Simulation summary

With r2SCAN ΔSCF on r2SCAN+rVV10 geometries, we obtain for an F atom (in a molecule with no bond to the surface; bonded to Cl; one of 2 alike) of intact adsorbed ClF3 on amorphous Al2O3 with 7.2 F per nm² (coverage 0.90 per nm²) (remark: not checked against measurements; one small patch, and a learned potential made the glass; the surface is metastable, as it has a lower form; partly dissociated, with a bond stretched by over 18%; a bond of the surface opens) an initial-state contribution to the F 1s XPS shift relative to F bonded to Cl in the isolated ClF3 molecule, averaged over 2 such atoms of 1.80 eV.

With r2SCAN ΔSCF on r2SCAN+rVV10 geometries, we obtain for an F atom (bonded to N; one of 3 alike) of intact adsorbed NF3 on fluorinated monoclinic HfO2(001) surface with 7.6 bridging F atoms per nm² (at a coverage of 0.95/nm²) (remark: not checked against measurements; one of several forms of this termination; the surface is metastable, as it has a lower form; at best metastable, as a reacted form is lower) a F 1s BE shift, initial-state part (reference: F bonded to N in gas-phase NF3) of 0.99 eV.

With r2SCAN ΔSCF on r2SCAN+rVV10 geometries, we obtain for an F atom (in F5W; bonded to W; F-W 1.86 Å) of reacted WF6 (split into F5W (on Ga and O) and F (on Ga)) on bare β-Ga2O3 (010) surface (at a coverage of 0.73/nm²) (remark: not checked against measurements; the surface is metastable, as it has a lower form; other products may be lower) a F 1s BE shift, initial-state part (reference: F bonded to W in gas-phase WF6) of -1.36 eV.

Calculations on an F atom (bonded to 2 Cu of the surface) of reacted NF3 (split into NO (with O from the slab, with no bond to the surface) and 3 × F (on Cu)) on bare Cu2O (111) substrate (at a coverage of 0.81/nm²) with r2SCAN ΔSCF on r2SCAN+rVV10 geometries (remark: not checked against measurements; another termination may be more stable; the surface is metastable, as it has a lower form; includes a rearrangement of the slab; other products may be lower) yield a F 1s BE shift, initial-state part (reference: F bonded to N in gas-phase NF3) of -3.37 eV.

Calculations on an F atom (in ClF, which has no bond to the surface; bonded to Cl) of reacted ClF3 (split into ClF (with no bond to the surface) and 2 × F (on Si)) on H/Si(111) (1 ML, one H on each top Si) (at a coverage of 0.87/nm²) with r2SCAN ΔSCF on r2SCAN+rVV10 geometries (remark: not checked against measurements; other products may be lower) yield an initial-state contribution to the F 1s XPS shift relative to F bonded to Cl in the isolated ClF3 molecule, averaged over 3 such atoms of -0.35 eV.

With r2SCAN ΔSCF on r2SCAN+rVV10 geometries, we obtain for an F atom (in F5W; bonded to W; F-W 1.87 Å) of the adsorbed product of the step O-H* + WF6 → O-WF5* + HF on hydroxyl-terminated hexagonal La2O3(0001) with a surface OH density of 10.0 nm⁻² (at a coverage of 0.83/nm²) (remark: not checked against measurements; one of several forms of this termination; the surface is metastable, as it has a lower form; the product may have lower forms) a F 1s BE shift, initial-state part (reference: F bonded to W in gas-phase WF6) of -3.74 eV.